First-principles data

Q: What does r²SCAN give for an O atom (bonded to 1 Ga and 2 Zn; 2.74 Å from the defect) at an O vacancy holding one H (charge -1; as H on metal; the missing O was bonded to 1 In and 3 Zn; nearest metals Zn at 1.7 Å, In at 2.0 Å, Zn at 2.3 Å, Zn at 3.1 Å and Zn at 3.2 Å) in amorphous InGaZnO4 of low density (4.75 g/cm³) (remark: not checked against measurements; a learned potential made the glass; it may ionize in a larger cell; metals trap two of the electrons, and in HSE06 such forms are almost never as stable as charge +1; without the cell's charged background, about 0.2 eV higher per unit of positive charge; with the core hole its sign may differ)?
A: The O 1s binding energy shift without final-state effects, relative to the O average in the defect-free film is 0.17 eV and the O 1s binding energy shift in the initial-state approximation, relative to the same atom without the defect is 0.39 eV.